First-principles data

We ran r2SCAN on a (101) slab of BiCaCr₂O₈ (I-4m2) (top layer Bi, then 2 O and, on the other side, top layer Ca, then 2 O) and found that its average surface energy is 0.52 J m⁻² and its average isotropic surface stress (positive = tensile) is -0.1 N/m.
We ran r2SCAN on a (110) slab of Th₃Tl₅ (Cmcm) (top layer a half-occupied layer of Tl, then Th) and found that its surface energy per unit area is 0.95 J m⁻².